formula, case, functional, remark, quadrupole coupling C_Q of ¹⁷O [MHz], field-gradient asymmetry η
a-InGaZnO₄ at a low density of 4.75 g/cm³, "O atom (neighbours Zn at 2.03 Å (which has 5 O), In at 2.04 Å (4 O), In at 2.13 Å (5 O); 2.52 Å from the defect) at an O vacancy (charge +2; the missing O was bonded to 3 In; nearest metals In at 2.2 Å, In at 2.3 Å, In at 2.6 Å, Ga at 3.3 Å and Zn at 3.7 Å)", HSE06 on r2SCAN geometries, such values missed their lab check; a learned potential made the glass; includes a lasting rearrangement of the glass, 6.82, 0.38